Simulation summary

- Si,Ce-codoped polar orthorhombic Hf0.5Zr0.5O2 (Pca2₁) with 3.12% Si and 3.12% Ce on the cation sites, σ = 0, Hf15Zr15SiCeO64 SQS (one configuration), lowest path found for P reversal of 32 f.u., no constraint on the path: r2SCAN+rVV10 average volume per cation in the transition-state structure 33.77 Å^3, calculated bandgap energy (at the transition state) 2.5 eV
- AlN (wurtzite), Be content 4.17% and Ti content 4.17% of cation sites, cell and ions relaxed to zero stress, single Al44Be2Ti2N48 SQS cell: r2SCAN+rVV10 cell volume divided by the number of cation sites 20.68 Å^3, c-to-a ratio 1.596, ⟨u⟩ 0.3822
- antipolar orthorhombic (Pbca) HfO2 with Sr on 6.25% of the cation sites and compensating vacancies on 3.12% of the O sites, the dopants filling adjacent cation planes in turn normal to the polar phase's c axis, fully relaxed Hf30Sr2O62 supercell: r2SCAN+rVV10 cell volume divided by the number of cation sites 33.46 Å^3
- vacancy-compensated Ba-doped Pca2₁ Hf0.25Zr0.75O2, Ba on 6.25% of cation sites and vacancies on 3.12% of O sites, σ = 0, Zr23Hf7Ba2O62 SQS (one configuration), lowest path found for P reversal of 32 f.u., no constraint on the path: r2SCAN+rVV10 average volume per cation in the transition-state structure 34.02 Å^3, calculated bandgap energy (at the transition state) 4.2 eV
- vacancy-compensated Gd-doped Pca2₁ HfO2, Gd on 6.25% of cation sites and vacancies on 1.56% of O sites, epitaxial constraint: polar phase (111), biaxial strain +2%, orientation of lowest energy for this phase, 1 SQS, Hf30Gd2O63: r2SCAN+rVV10 cell volume divided by the number of cation sites 34.32 Å^3, mean in-plane stress (tensile positive) 6.5 GPa
- nonpolar orthorhombic Pbcn polymorph of HfO2, in-plane cell vectors of the polar phase's (101) plane scaled by +3% biaxial strain, own orientation of lowest energy: r2SCAN+rVV10 cell volume divided by the number of cation sites 36.14 Å^3, mean in-plane stress (tensile positive) -1.9 GPa
- zinc blende AlN with Sr on 12.5% of the cation sites and Ti on 12.5% of the cation sites, stress-free, one quasi-random Al36Sr6Ti6N48 cell: r2SCAN+rVV10 cell volume divided by the number of cation sites 23.28 Å^3
- vacancy-compensated Ca-doped Pca2₁ HfO2, Ca on 6.25% of cation sites and vacancies on 3.12% of O sites, epitaxial constraint: polar phase (111), biaxial strain +2%, orientation of lowest energy for this phase, 1 SQS, Hf30Ca2O62: r2SCAN+rVV10 cell volume divided by the number of cation sites 34.17 Å^3, mean in-plane stress (tensile positive) 6.2 GPa
- Tb-doped antipolar orthorhombic Pbca ZrO2 with 12.5% Tb on the cation sites and 3.12% charge-compensating O vacancies on the O sites, cell and ions relaxed to zero stress, single Zr28Tb4O62 SQS cell: r2SCAN+rVV10 cell volume divided by the number of cation sites 34.58 Å^3
- layered hexagonal phase of Al0.75Sc0.25N containing calcium at 2.08% and silicon at 2.08% of the cation sites, constrained to stay flat, cell and ions relaxed to zero stress, single Al34Sc12SiCaN48 SQS cell: r2SCAN+rVV10 cell volume divided by the number of cation sites 21.39 Å^3, c-to-a ratio 1.248
- polar orthorhombic (Pca21) Hf0.5Zr0.5O2 with Sc on 12.5% of the cation sites and compensating vacancies on 3.12% of the O sites, (111) film at 0% biaxial strain, one quasi-random Hf14Zr14Sc4O62 cell, uniform polarization reversal with the polar and spacer layers swapping roles: r2SCAN+rVV10 average volume per cation in the transition-state structure 33.45 Å^3, calculated bandgap energy (at the transition state) 4.3 eV
- GaN (wurtzite), Li content 4.17% and Ti content 8.33% of cation sites, stress-free, single Ga42Ti4Li2N48 special quasirandom structure, collective polarization reversal through the hexagonal-BN-like intermediate: r2SCAN+rVV10 average volume per cation in the transition-state structure 22.12 Å^3, transition-state c/a ratio 1.394, calculated bandgap energy (at the transition state) 1.9 eV